DFT results

When neutral V_S (site 1 of 4) in HgZn2S3 [R3] (24-atom cell, chemical potentials of the pure elements) is calculated with hybrid DFT (HSE06) (remark: doubtful: it includes the strain energy of another functional's geometry), the energy of formation is 1.82 eV.